First-principles data

compound, system, functional, remark, result
isolated Mg adatom on the bare GaN(10-10) surface, -, rev-vdW-DF2, "the same calculation in r2SCAN+rVV10 missed its lab check on barriers; the adatom is metastable, as it's lower once it enters or rearranges the surface", lowest hopping diffusion barrier 0.233 eV; second-lowest directional hopping barrier for surface diffusion 1.051 eV
interstitial H in amorphous In-Si-Zn oxide (In:Si:Zn = 3:1:2), "145-atom sample no. 5, Fermi level at the conduction band minimum, against ½H2", HSE, a learned potential made the glass; not checked against measurements, "formation energy E^f[X^q] of the lowest-energy site, q = +1 -1.15 eV; formation energy at the energetically preferred site for net charge -1, taking only the hydride form for the -1 state 0.37 eV"
H3PO4-assisted hydrolysis of the Ge–H bond in GeH3-H in aqueous solution, "3 more waters included explicitly, 1 mol dm⁻³ etchant, proceeds directly with no adduct", B3LYP-D4/C-PCM, this method missed its lab check; ωB97M-V's barriers for Ge and SiGe are far above those from measured etch rates, Gibbs energy change at 25 °C on going from the structure at the foot of the ωB97M-V barrier to the one at its top 155.5 kJ mol⁻¹
gas-phase ligand exchange between GeCl4 and BBr3 to form GeBrCl3 and BBr2Cl, -, ωB97M-V//ωB97X-D3(BJ), -, "κ_Eckart (highest TS, 100 °C) 1; κ_Eckart (highest TS, 200 °C) 1; κ_Eckart (highest TS, 300 °C) 1; κ_Eckart (highest TS, 400 °C) 1"
"fluorinated bixbyite In2O3(111), with 3.4 bridging F per nm²", "F atom (bonded to 3 In of the surface) of reacted MoF6 (split into F5MoO (with O from the slab, on In) and F (on In)), coverage 0.56 per nm²", r²SCAN ΔSCF on r²SCAN+rVV10 geometries, "its lab check passed, but had no case like this; other products may be lower", "F 1s binding energy (referenced to the vacuum level of the adsorbate-free surface, calibrated to one measured line) 690.24 eV"
one F atom on free-standing graphene with a divacancy, -, HSE06-D3(BJ) on r²SCAN+rVV10 geometries, barely checked against measurements, "binding energy E_b at the lowest-energy site (with respect to the isolated atom, positive for binding) 2.45 eV; adsorption energy vs ½ F2 at the lowest-energy site -1.69 eV; change in adsorption energy from the pristine sheet to the deepest site, negative if more strongly bound -1.21 eV"
interstitial La in amorphous W64B20N16, "initially placed in the largest voids and relaxed, averaged over sites", r²SCAN, not checked against measurements; a learned potential made the glass, solution energy relative to bulk La 0.34 eV
A-lanthanum(III) oxide, "pair made of a Si-for-La substitution and interstitial H, charge +1, spin 1/2, about C1 symmetry, nucleus: Si with 4 O at 1.64 to 1.67 Å, part of the defect, 4.07 Å from the atom with the most spin", HSE, this charge is never the stable one; probably depends on the cell's size, net spin within the atom's Voronoi cell 0.003 electrons; N_s↑ − N_s↓ in the atom's PAW sphere 0.001 electrons; site-projected net spin of p character (PAW sphere) 0.001 electrons; integrated d spin density inside the atomic PAW sphere 0.001 electrons
gas-phase protolysis Ti(N(CH3)2)4 + CH3CH(CH3)OH → Ti(CH3CH(CH3)O)(N(CH3)2)3 + HN(CH3)2, -, transition-state theory with Eckart tunneling on ωB97M-V//ωB97X-D3(BJ), "this method missed its lab check on rates; overstated, as the saddle lies below the reactants", log10 k_HPL at 100 °C (k in cm³/molecule/s) -15.6; log10 k_HPL at 200 °C (k in cm³/molecule/s) -15.8; log10 k_HPL at 300 °C (k in cm³/molecule/s) -15.8; log10 k_HPL at 400 °C (k in cm³/molecule/s) -15.9
gas-phase protolysis Sc(Me-amd)3 + N2H4 → Sc(Me-amd)2(NH2NH) + HMe-amd, "HMe-amd: N,N'-dimethylacetamidine, Me-amd: N,N'-dimethylacetamidinate", ωB97M-V//ωB97X-D3(BJ), -, "κ_Eckart (highest TS, 100 °C) 1; κ_Eckart (highest TS, 200 °C) 1; κ_Eckart (highest TS, 300 °C) 1; κ_Eckart (highest TS, 400 °C) 1"
perovskite CaTiO3 with 1 Bi for Ca and 1 Li for Ca in 8 formula units, "lowest arrangement found, stress-free, space group Pm, pseudocubic axes a ≤ b ≤ c", LDA, "the same calculation in r2SCAN+rVV10 missed its lab check; the perovskite cell's tilts and polarity may come from its cation order; the cell is polar, so this may be a frozen ferroelectric's response", soft-mode frequency (E ∥ a) 72 cm^-1; soft-mode frequency (E ∥ b) 123 cm^-1; frequency of the c-polarised soft phonon 210 cm^-1; soft-mode share of the a-axis lattice permittivity 0.16; ratio of the soft-mode dielectric strength to the ionic permittivity along b 0.40; relative contribution of the soft mode to the lattice dielectric constant along c 0.24
chlorinated monoclinic HfO2(-111) with 2.3 terminal and 6.9 bridging Cl per nm², "recoil ejection of Cl from the surface, kicked atom Cl, the highest in the slab, with 1 Cl-Hf bond to the surface, launched at 50° to the outward surface normal, azimuth random among open directions, cell area 1.31 nm², 0 K", r²SCAN molecular dynamics, "not checked against measurements; a weaker kick sends it skimming sideways, and might free it in the end; from the kinematics of one elastic head-on hit from behind, so not a sputtering threshold", lowest helium ion kinetic energy that can impart the threshold recoil 24.5 eV; lowest neon ion kinetic energy that can impart the threshold recoil 9.64 eV; lowest argon ion kinetic energy that can impart the threshold recoil 8.95 eV; lowest krypton ion kinetic energy that can impart the threshold recoil 10.7 eV; lowest xenon ion kinetic energy that can impart the threshold recoil 13.3 eV; minimum incident electron energy to transfer the threshold recoil energy 128 keV
non-crystalline In–Ga–Zn oxide with [In]:[Ga]:[Zn] = 3:2:1, "O atom (bonded to 1 In, 2 Ga and 1 Zn at 1.88 to 2.25 Å), defect-free, melt-quenched sample 5", r²SCAN, such values missed their lab check; a learned potential made the glass, ¹⁷O quadrupolar coupling constant C_Q 3.71 MHz; EFG asymmetry parameter η 0.34
pristine Cu(111) after an uptake of 4.6 O atoms nm⁻², "recoil ejection of CuO from the surface, CuO incl. shared ligands, outward surface-normal recoil of 7.869 eV (one trajectory), 9 Cu-Cu and 2 O-Cu surface bonds, Cu 1.10 Å below the top atom, 0.66 nm² cell, 0 K", r²SCAN molecular dynamics, -, force pulling the CuO fragment back toward the surface at 13.34 fs 3.02 eV/Å; force pulling the CuO fragment back toward the surface at 26.01 fs 3.26 eV/Å; force pulling the CuO fragment back toward the surface at 41.71 fs 3.64 eV/Å; force pulling the CuO fragment back toward the surface at 61.47 fs -1.05 eV/Å; force pulling the CuO fragment back toward the surface at 81.3 fs 1.62 eV/Å; force pulling the CuO fragment back toward the surface at 99.22 fs 2.72 eV/Å
anatase TiO2 with 1 Pb for Ti and 2 interstitial H in 16 formula units, "lowest arrangement found, stress-free, space group C2, the ideal anatase cell's axes a ≤ b, single domain at 0 K and fixed strain", GGA-PBEsol, the same calculation in r2SCAN+rVV10 missed its lab check, "secant permittivity along b between ±1 MV/cm 46.1; induced polarisation along the b axis at 1 MV/cm, in the stiffer sense 3.99 μC/cm²; stored energy density ∫E dP from 0 to 1 MV/cm along b, on the stiffer side of the P–E curve 1.99 J/cm³; induced dipole moment per unit volume at 1 MV/cm along the dielectrically softer sense of b 4.00 μC/cm²; volumetric capacitive energy density at 1 MV cm⁻¹ along b, for the field sign giving the larger induced polarization 2.00 J/cm³"
gas-phase ligand exchange between Rh(CH2CHCH2)3 and GeH4 to form RhH(CH2CHCH2)2 and GeH3CH2CHCH2, -, ωB97X-D3(BJ), -, molar reaction entropy Δ_rS at T = 298 K and p = 1 bar 61.3 J/(mol K); vibrational zero-point term in Δ_rH -2.2 kJ mol⁻¹